## ordered ZnIn2Se0.5S3.5 (Pm)
MACE-MPA-0+D3(BJ) (machine-learned potential) results
cell volume per atom: 23 Å3/atom